Simulation summary

AlInBaTe4 (P4/nbm, no. 125); r2SCANh+SOC; theoretical minimum direct energy gap 1.694 eV
Zn2Mg3O5 (I4/mmm, no. 139), shear strain of +1.8% between the [001] and [100] directions; GGA-PBEsol; elastic strain energy 1.108 meV atom⁻¹; tangential stress 2.067 GPa
In4PBiSb2 (R3m, no. 160); PET-OMAD-S (machine-learned potential); bulk modulus B_0 42 GPa
AlB4N5 (Imm2, no. 44), under 6 GPa pressure; HSE06+BSE; n(589 nm) with excitonic effects 2.150
TiW2C2Si (Amm2, no. 38); r²SCAN; crystal density 10.54 g/cc; average nearest-neighbor distance 2.246 Å; lattice constant a 2.849 Å; lattice parameter b 2.929 Å; cell length c 17.66 Å; average of the 2 shortest interatomic distances from the Ti site 2.146 Å
AuCuCl6 (R-3); PBEsol+DMFT; highest long-lived on-site d-electron moment in the paramagnetic (PM) phase 0.000 μ_B; max. instantaneous d moment 0.256 μ_B
Sn2HfTe6 (P-3m1, no. 164); HSE06+D3(BJ); average DOS within approximately ±0.2 eV of the Fermi level 0.179 states/eV per atom
PbSnTe2 (P4/mmm, no. 123); PET-MAD-S 1.6 (machine-learned potential); volume 34 Å^3/atom
BiCa4Te2Br (I4/mmm, no. 139), under 2 GPa pressure; HSE (remark: without LO-TO splitting); ω_max(Γ) 195 cm^-1
WMo3N2 (Pmm2, no. 25), uniaxial [001] strain of -1%; HSE; lowest zone-centre optic mode frequency (negative when imaginary) 139.6 cm^-1
NbAl3 (niobium trialuminide) (Pm-3m, no. 221); SCAN+rVV10; volume 16 Å^3/atom
Ag5In (R32); BEEF-vdW; volume 19 Å^3/atom
La6As3P (Cm, no. 8), uniaxial [100] strain of +1.5%; BEEF-vdW; theoretical band gap 0.0 eV
SnZn2SiSb2P2 (P1, no. 1); LDA; harmonic mean of the directional hole effective masses 0.164 m_e; highest Gamma-point phonon wavenumber of the calculated cell 444.4 cm^-1
Al3Ba2Ge (P-6m2, no. 187); SevenNet-0 (machine-learned potential); elastic tensor component C44 11.03 GPa; ν_H 0.340; polycrystalline P-wave velocity 3.496 km s⁻¹; shear sound speed (polycrystalline) 1.721 km s⁻¹; elastic-constant Debye temperature T_D 184.3 K
In5PSb4 (R3m, no. 160), +3% (0001) biaxial strain; MACE-MPA-0 (machine-learned potential); volume 35 Å^3/atom